Computed values

1. non-crystalline InGaZnO₄ formed by cooling at 3 kelvin per picosecond, 13 O atoms (those within 4 Å of the defect) at an O vacancy holding one H (charge +1; as H on metal; the missing O was bonded to 1 In, 1 Ga and 2 Zn; nearest metals Zn at 1.8 Å, In at 2.2 Å, Zn at 2.3 Å, Zn at 3.0 Å and Ga at 3.1 Å): r²SCAN (remark: not checked against measurements; a learned potential made the glass; without the cell's charged background, about 0.2 eV higher per unit of positive charge) initial-state ⟨EB(defect) − EB(no defect)⟩ for the O 1s level of the same atoms -0.03 eV